Simulation summary

GGA-PBEsol run on Ba3Y4O9 (barium yttrium oxide) [R3], substitutional erbium impurity at the yttrium site (site 2 of 4), 1 in every 8 substituted finished: net spin moment of the cell = 3 μB, largest spin moment on one atom = 2.869 μB
PBEsol+U run on VOF2 (vanadium oxydifluoride) [P2_1/c], substitutional nitrogen impurity at the oxygen site, 1 in every 8 substituted finished: net spin moment of the cell = 7 μB, largest spin moment on one atom = 1.059 μB
GGA-PBEsol run on Ti-W-Mn compound Ti2WMn3 [P4/mmm], substitutional iron impurity at the manganese site (8-fold site), 16.7% Fe doping finished: net spin moment of the cell = 0.000 μB, largest spin moment on one atom = 0.000 μB
HSE run on CsCuS (cesium copper sulfide) [Cmcm], neutral antisite sulfur on the copper sublattice, supercell of 36 atoms (remark: doubtful) finished: net spin moment of the cell = 1 μB
r²SCAN run on Cu2ZnSiS4 (copper zinc silicon sulfide) [Pmn2_1], substitutional iodine impurity at the sulfur site (site 1 of 3), 12.5% I doping finished: net spin moment of the cell = 1 μB, largest spin moment on one atom = 0.265 μB
DFT-LDA run on Cs2AuMnBr6 [I4/mmm], neutral Au interstitial, 30-atom cell finished: net spin moment of the cell = 13 μB, largest spin moment on one atom = 4.136 μB
r²SCAN run on YbMnSb2 (ytterbium manganese antimonide) [P4/nmm], neutral manganese vacancy, supercell of 32 atoms (remark: doubtful: the moment doesn't fit the electron count, so bands are partly filled on this k-mesh) finished: net spin moment of the cell = 2.762 μB, largest spin moment on one atom = 4.072 μB
rev-vdW-DF2 run on BeAg2GeS4 [I-4], Bi substituting for Ge, 1 in 4 finished: net spin moment of the cell = 0.996 μB, largest spin moment on one atom = 0.115 μB